Simulation summary

calcium sulfate (F-43m), +2% [111] uniaxial strain | HSE | computed minimum direct energy gap 6.532 eV
K5ClBr4 (I4/mmm) | PBEsol+D3 | lowest ω_opt(Γ) (< 0 if imaginary) 24.01 cm-1
FeNi3B2 (Fmm2), +2% [010] uniaxial strain | PET-OMat-S (machine-learned potential) (remark: not the ground state) | volume 8.9 Å³/atom
fluorite-type nickel disilicide, (001) biaxial strain, ε∥ = +2.4%, ε⊥ = 0 | GGA-PBE | lowest ω_opt(Γ) (< 0 if imaginary) 267.2 cm-1